r²SCAN run on tetragonal Zr8W [I4/mmm] (remark: without LO-TO splitting) finished: top optical phonon = 184 cm⁻¹
r²SCAN run on rhombohedral CuTiNS [R-3m], at 16 GPa finished: change in volume = -8.515 %
r²SCAN run on cubic GeC2As4 [Pn-3m] finished: volume = 74.1 Å³ per atom
GGA-PBEsol run on tetragonal Fe5CoRh2 [I4/mmm], -1.5% biaxial strain in the (001) plane finished: density of states within about 0.2 eV of the Fermi level = 0.708 states/eV per atom, spin polarisation near the Fermi level = -50.43 %, largest spin moment on one atom = 2.866 μB, energy relative to the unstrained cell = 5.097 meV/atom, mean in-plane stress, positive in tension = -4.127 GPa
r²SCAN+rVV10 run on Be2BO3H [R-3c], +1.5% biaxial strain in the (0001) plane finished: computed band gap = 6.45 eV
GGA-PBEsol run on orthorhombic AgMnTiSe4 [Imma] finished: volume = 21.4 Å³ per atom
AM05 run on 3R-YCuO2 finished: computed smallest direct gap = 2.742 eV
HSE run on Rb2Li2ZrTe4 [C222] finished: computed band gap = 2.39 eV
r²SCAN run on monoclinic VNi2Si [P2_1/m], at 15 GPa finished: longest distance from Ni to its first shell of neighbours = 2.676 Å, change in volume = -5.904 %
GGA-PBEsol run on hexagonal PdPtFe6 [P-6m2] (remark: doubtful: it relaxed to a cell whose proportions differ from the given one's by over 8%) finished: volume = 11.4 Å³ per atom
WC run on orthorhombic Nb5Pb [Cmmm] finished: density of states within about 0.2 eV of the Fermi level = 0.873 states/eV per atom
GGA-PBEsol run on Mn2Zr2CSn2 [I4/mmm] finished: net moment = 0.82 μB per atom
HSE run on tetragonal Ni5AuIn2 [I4/mmm], on the lattice of CoNi5In2 (remark: doubtful: it relaxed to a cell whose proportions differ from the given one's by over 8%) finished: density of states within about 0.2 eV of the Fermi level = 0.196 states/eV per atom, spin polarisation near the Fermi level = 26.06 %, shear modulus (Hill average) = 43.33 GPa, Young's modulus (Hill average) = 119.4 GPa, elastic constant C11 = 282.8 GPa, elastic constant C12 = 65.57 GPa
SCAN run on monoclinic Ba2SrTi3O9 [Pm] (remark: doubtful) finished: hole mass (harmonic mean over directions) = 1.270 m_e
PET-OMat-S (machine-learned potential) run on orthorhombic LiSr2AgP2 [Amm2] finished: transverse speed of sound in a polycrystal = 2.913 km/s, elastic Debye temperature = 336.5 K
GFN1-xTB (tight binding) run on rhombohedral Pb7STe6 [R-3m] finished: volume = 29.0 Å³ per atom